Calculated properties

| Formula | Space group | Case | Functional | Remark | Result |
|---|---|---|---|---|---|
| intermetallic La2AgCu3Al4 | P-4m2 | V_Al^{0} (site 3 of 3), supercell of 30 atoms | HISS | - | N(E) within ~0.4 eV of EF 0.483 states/eV per atom |
| lanthanum yttrium arsenide (LaY3As4) | Cmmm | La_i^{0}, 32-atom cell, chemical potentials of the pure elements | N12 | doubtful: it includes the strain energy of another functional's geometry | formation energy 2.04 eV |
| intermetallic FePd9Sn2 | P4/mmm | Pd_Sn^{0}, 24-atom cell, chemical potentials of the pure elements | MACE-MPA-0 (machine-learned potential) | - | formation energy 1.91 eV |
| intermetallic Au4Cu | I4/m | (100) face, 9.6 Å thick film | HSE06 | - | N(E) within ~0.2 eV of EF 0.233 states/eV per atom |